Within ωB97M-V//ωB97X-D3(BJ), gaseous ZrF(NH2) (name: amidofluorozirconium) (remark: a ground state's spin is unsure) is found to have a weight of Zr-centered 5s orbitals in the vertical-ionization hole orbital of 63 %, a weight of Zr-centered 4d orbitals in the vertical-ionization hole orbital of 28 %, a fraction of the vertically ionized orbital outside the occupied free-atom shells of 8 % and a root-mean-square (RMS) radius of the orbital from which the electron is removed in vertical ionization of 1.9 Å.
Within ωB97M-V//ωB97X-D3(BJ), gaseous ZrHCl (name: chlorohydridozirconium) is found to have a weight of Zr-centered 5s orbitals in the vertical-ionization hole orbital of 48 %, a weight of Zr-centered 4d orbitals in the vertical-ionization hole orbital of 45 %, a fraction of the vertically ionized orbital outside the occupied free-atom shells of 5 % and a root-mean-square (RMS) radius of the orbital from which the electron is removed in vertical ionization of 1.8 Å.
gaseous ZrCp(OH) (name: (cyclopentadienyl)(hydroxo)zirconium) was studied in ωB97M-V//ωB97X-D3(BJ), where its weight of Zr-centered 5s orbitals in the vertical-ionization hole orbital equals 50 %, its weight of Zr-centered 4d orbitals in the vertical-ionization hole orbital equals 45 % and its root-mean-square (RMS) radius of the orbital from which the electron is removed in vertical ionization equals 1.9 Å.